| Formula | Space group | System | Theory | Remark | Result |
|---|---|---|---|---|---|
| Ba2Cu2Cd2S5 | C2/m | - | r²SCAN | - | a-axis length 14.72 Å; lattice parameter b 4.102 Å; unit-cell edge length c 9.206 Å |
| AlCuNi | I4mm | neutral nitrogen interstitial (Nᵢ), 27-atom supercell | GGA-PBEsol | - | density of states N(E) averaged over approximately EF ± 0.4 eV 0.390 states/eV per atom |
| AuLiS₂ | C2/m | (100) surface, 13.4 Å slab | HSE | doubtful: two programs disagree under PBEsol | shortest interatomic distance 2.351 Å |
| CsCaI3 | R-3c | neutral I interstitial, 30-atom cell | r²SCAN | - | total spin magnetic moment of the cell 1 μ_B |
| Al₃NiCoRh | P3m1 | (11-20) surface, 8.2 Å slab | LDA | - | vacuum work function 5.09 eV |
| Cs2TaOCl5 | I4mm | neutral Cl vacancy (site 2 of 2), 36-atom cell, from the pure elements | r²SCAN | - | formation energy E_f 3.15 eV |
| Mo₂TiS₆ | Cm | - | r2SCAN+D3(BJ) | - | volume per atom 18.1 Å³ per atom |
| Ni₃Te₂Se₄ | C2/m | (010) surface, 3.7 Å slab | HSE03 | - | calculated band-gap energy 0.00 eV |
| Nb₄O₅ | P4₂/nmc | lanthanum-for-niobium substitution (La_Nb), 1/16 substitution | GGA-PBEsol | - | density of states N(E) averaged over approximately EF ± 0.4 eV 0.337 states/eV per atom |
| Rh₉Fe₂Mn | P4/mmm | neutral rhodium vacancy (V_Rh) (site 1 of 4), 48-atom supercell | GAM | not the ground state; doubtful | total spin magnetic moment of the cell 50.27 μ_B |
| Ti₄N₄SO | Cm | - | LDA | doubtful: it includes the strain energy of another functional's geometry | ΔH_mix relative to Ti₂N₂O (Cmc21) and Ti₂N₂S (Cmc21) 2.501 meV/atom |
| Ni₂HfAs₂ | P-3m1 | (11-20) surface, 7.9 Å slab | GGA-PBEsol | - | density of states N(E) averaged over approximately EF ± 0.2 eV 0.624 states/eV per atom |